Q: What does transition-state theory on rev-vdW-DF2//r2SCAN+rVV10 (no better than guessing on published processes) give for the initial uptake of MoOF4 with no inhibitor on TiSi2(001) (C54, bare) vs. SiO2 (amorphous, 4.1 OH/nm²) (precursor pressure of 10 Pa) (remark: this method missed its lab check on sticking probabilities; first steps on ideal surfaces, not a film's selectivity; one patch of a glass that a learned potential made; the slab has a lower form; this approach missed its lab check on selectivity; uptake on TiSi2(001) may be too high)?
A: The log₁₀ of the uptake-rate ratio of TiSi2(001) to SiO2 at 250 °C is 0.7, the log₁₀ of the uptake-rate ratio of TiSi2(001) to SiO2 at 400 °C is 1.5 and the log₁₀ of the uptake-rate ratio of TiSi2(001) to SiO2 at 550 °C is 2.1.